Computed values

S₅Sc₅Si [C2/m], Y(Sc) (site 1 of 3), 1 in 20; PET-MAD-S 1.6 (machine-learned potential); energy of substitution: -0.25 eV
cubic GeMg₂, P(Mg), 1 in 16; vdW-DF-C09 (remark: doubtful); net spin magnetic moment per cell: 0.333 μB; maximum atom-resolved spin moment: 0.108 μB
VSiC2 [P3m1], neutral V interstitial, 48-atom cell, from the pure elements; SevenNet-0 (machine-learned potential); formation enthalpy: -1.55 eV
B₄ReU [Cmmm], (010) surface plane, 4.6 Å film; MS1; density of states within about 0.2 eV of the Fermi energy: 0.745 states/eV per atom